First-principles data

Calculations on Y2Ni2O5 in Pnma, orthorhombic with r²SCAN+U yield a calculated energy band gap of 3.27 eV. With r2SCAN, we obtain for WMoN4 in P2_1, monoclinic a largest site-resolved magnetic moment of 0.40 Bohr magnetons, a magnetisation μ0M of 0.00 T, a magnitude of the spin polarisation P at the Fermi energy of 0.00 % and a lowest energy among non-FM spin configurations, referenced to FM of -11 meV per magnetic atom. With r2SCAN, we obtain for Fe2VAl in Fm-3m, cubic an elastic shear modulus of 164 GPa and a Young modulus of 401 GPa. With r²SCAN+U, we obtain for Ru2VO5 in Cmcm a V/N of 11.7 Å3/atom. With r2SCAN, we obtain for a BiGaO3(152) slab in Cmcm, orthorhombic a surface energy of 0.49 J/m^2. With r2SCAN, we obtain for Hf7SiO16 in P1 a V/N of 11.2 Å3/atom. Calculations on LuGa3O6 in Pbca, orthorhombic with r2SCAN yield a formation energy from the elements of -2.49 eV per atom. Calculations on LiScGeS4 in Cmcm, orthorhombic with G₀W₀@r²SCAN, before the exciton yield a one-shot GW bandgap before subtracting the exciton binding energy of 1.31 eV. With r2SCAN, we obtain for ZnGeN2 in Pmc21 a D_calc of 6.09 g/cm³ and a cohesion energy of 4.04 eV per atom. Calculations on dimanganese phosphide in Cmcm, orthorhombic with r2SCAN yield a largest site-resolved magnetic moment of 3.31 Bohr magnetons, a magnetisation μ0M of 0.00 T, a magnitude of the spin polarisation P at the Fermi energy of 0.00 % and a lowest energy among non-FM spin configurations, referenced to FM of -179 meV per magnetic atom. In the lab, Mn2P (hexagonal, P-62m) shows an ordered moment of 1.68 μB (for Mn, 4.2 K, Mn II site). With r2SCAN, we obtain for Pd2HfO6 in Pmn2_1, orthorhombic a V/N of 11.6 Å3/atom. Calculations on Fe5Si in P-3m1 with r2SCAN yield a V/N of 11.5 Å3/atom. With r2SCAN, we obtain for MgMnScO4 in R3m, rhombohedral a D_calc of 3.97 g/cm³, an energy above the lowest-energy combination of other phases of 33 meV per atom and a cohesion energy of 5.86 eV per atom. Calculations on ZnTaN2 in Pmmn with r2SCAN yield a V/N of 14.7 Å3/atom. Calculations on MnScMoO4 in Imma, orthorhombic with r²SCAN+U yield a B0 of 158 GPa. Calculations on NiPd4Au6 in C2/m with PBEsol yield a V/N of 15.5 Å3/atom.